The Ca_{Si} defect in 4H-SiC (4H polytype, charge +1, spin 3/2, on the quasi-cubic site of Si, about Cs symmetry, nucleus: Ca with 5 C at 2.24 to 2.98 Å, part of the defect, 2.25 Å from the atom with the most spin) was studied in DD-PBE0 on HSE06 geometries (remark: a state with opposed spins is lower; the ground state is unsure; the isotropic part lacks core polarization), where its ⁴³Ca Fermi contact coupling equals 4.73 MHz and its anisotropic ⁴³Ca hyperfine constant b (A∥ = a + 2b) equals 0.52 MHz.
A nearest-neighbor Ca_{Hf}–S_{O} pair in monoclinic HfO2 (P21/c) (charge -1, spin 1/2, on the O site with 3 Hf at a mean 2.08 Å, about C1 symmetry, nucleus: Ca with 6 O at 2.19 to 2.40 Å and 1 S at 2.90 Å, part of the defect, 2.9 Å from the atom with the most spin) was studied in DD-PBE0 on HSE06 geometries (remark: this charge is never the stable one; the isotropic part lacks core polarization), where its ⁴³Ca Fermi contact coupling equals -2.09 MHz and its anisotropic ⁴³Ca hyperfine constant b (A∥ = a + 2b) equals -0.94 MHz.
Within hybrid DFT (HSE06), a nearest-neighbor Ca_{Al}–Si_{Al} pair in alpha-Al2O3 (charge +1, spin 1/2, about C1 symmetry, nucleus: Ca with 6 O at 2.06 to 2.36 Å, part of the defect, 4.07 Å from the atom with the most spin) (remark: the isotropic part lacks core polarization) is found to have a ⁴³Ca Fermi contact coupling of -12.1 MHz and an anisotropic ⁴³Ca hyperfine constant b (A∥ = a + 2b) of -3.48 MHz.